## In$_{2}$GaAlTe$_{4}$ (#121), Pb substituting for In, 1 in 8
hybrid DFT (HSE06) results
remark: doubtful: it includes the strain energy of another functional's geometry
substitutional energy: 0.43 eV

## tetragonal SiS$_{2}$, Bi substituting for Si, 1 in 16
r²SCAN+D4 results
substitutional energy: 2.86 eV

## tetradymite-type Sb2SeTe2 (R-3m), Ge substituting for Sb, 1 in 14
r²SCAN+D3(BJ) results
substitutional energy: 0.43 eV

## TaMoAs$_{4}$ (#8), Nb substituting for Ta, 1 in 6
PET-OMat-S (machine-learned potential) results
substitutional energy: -0.24 eV

## Ti$_{4}$SnTe$_{8}$ (#166), Se substituting for Te (4-fold site), 1 in 16
vdW-DF3-opt2 results
remark: doubtful: it includes the strain energy of another functional's geometry
substitutional energy: -0.75 eV

## chalcopyrite CuGaS$_{2}$, Sc substituting for Cu, 1 in 10
MACE-MPA-0 (machine-learned potential) results
substitutional energy: -1.67 eV

## Li$_{2}$BaCd$_{2}$Ge$_{2}$ (#166), Ga substituting for Ge, 1 in 8
MS-B86bl results
remark: doubtful: it includes the strain energy of another functional's geometry
substitutional energy: 0.43 eV

## Hf$_{2}$SnGeO$_{8}$ (#6), N substituting for O (site 5 of 8), 1 in 16
SevenNet-l3i5 (machine-learned potential) results
substitutional energy: 5.29 eV

## Ba$_{2}$NH (#160), C substituting for N, 1 in 7
DFT (r2SCAN) results
substitutional energy: 3.62 eV

## BaHgSnS$_{4}$ (#40), Pb substituting for Ba, 1 in 4
hybrid DFT (HSE06) results
substitutional energy: 4.28 eV

## LaRh2NiB (P2/m), Fe substituting for Ni, 1 in 6
DFT (r2SCAN) results
substitutional energy: 0.94 eV

## Ca3NiGa3 (P-1), Fe substituting for Ni, 1 in 4
BLYP results
remark: doubtful: it includes the strain energy of another functional's geometry
substitutional energy: 1.08 eV

## InAl$_{4}$PAs$_{4}$ (#160), Se substituting for As (site 3 of 4), 1 in 16
hybrid DFT (HSE06) results
substitutional energy: 0.67 eV

## LaY$_{3}$Ga$_{4}$ (#123), Pb substituting for Ga, 1 in 16
hybrid DFT (HSE06) results
substitutional energy: 0.42 eV

## MgCd$_{2}$STe$_{2}$ (#8), I substituting for Te (next to 2 Cd and 2 Mg), 1 in 12
DFT (PBEsol) results
substitutional energy: 0.46 eV

## PdTe$_{2}$ (#62), Br substituting for Te (site 2 of 2), 1 in 16
PET-OMAD-S (machine-learned potential) results
substitutional energy: 0.19 eV

## TaMoN (#129), Hf substituting for Mo, 1 in 8
DFT (PBEsol) results
substitutional energy: 0.54 eV

## Ca2AgIn (Fm-3m), Au substituting for Ag, 1 in 8
vdW-DF-cx results
remark: doubtful: it includes the strain energy of another functional's geometry
substitutional energy: -0.84 eV

## In$_{2}$Ga$_{3}$Al$_{3}$P$_{8}$ (#6), Ti substituting for Al (site 2 of 3), 1 in 6
DFT (r2SCAN) results
substitutional energy: 0.73 eV

## SnTe$_{2}$ (#186), Sb substituting for Te (site 1 of 2), 1 in 16
hybrid DFT (HSE06) results
remark: doubtful: it includes the strain energy of another functional's geometry
substitutional energy: 0.16 eV

## InTe (#225), Pb substituting for In, 1 in 16
hybrid DFT (HSE06) results
substitutional energy: -0.01 eV

## Zn2Si2As3Sb (C2), Sn substituting for Sb, 1 in 4
DFT (r2SCAN) results
substitutional energy: 1.01 eV

## W$_{3}$MoS$_{5}$Te$_{3}$ (#156), Sb substituting for W (site 1 of 3), 1 in 9
SevenNet-0 (machine-learned potential) results
remark: doubtful: it includes the strain energy of another functional's geometry
substitutional energy: 2.06 eV

## Ti$_{3}$VC$_{2}$P$_{2}$ (#156), Nb substituting for vanadium, 1 in 4
DFT (PBEsol) results
substitutional energy: -0.09 eV